Calculated properties

compound, space group, method, result
Na₂BaCuV₂O₈, "C2/c, No. 15", r2SCAN meta-GGA, crystal density 4.24 g/cm^3; energy above the lowest-energy combination of other phases 1 meV per atom; cohesive energy E_c 5.30 eV/atom
YPtCu, Cmcm, r2SCAN meta-GGA, crystal density 10.34 g/cm^3; energy above the lowest-energy combination of other phases 40 meV per atom; cohesive energy E_c 5.42 eV/atom; electronic density of states at the Fermi level N(E_F) 0.45 per eV per atom